With r2SCAN meta-GGA, we obtain for GaIrLa (space group Pnma, #62) a magnetic moment of 0.00 μB/atom.

Calculations on H in Cu with 100 ppm Mo at 240 °C with PBE with harmonic transition-state theory and trapping yield a common logarithm of the permeability in mol/(m s √Pa) of -14.76.